Within r2SCAN meta-GGA, Mn at the Σ5 (210)[001] symmetric tilt grain boundary in fcc Rh (1.24 at/nm² of solute) (remark: this method missed its lab check; the functionals disagree on the sign) is found to have a min. E_seg, E(most stable segregation site) − E(most stable site in bulk Rh) of -0.10 eV.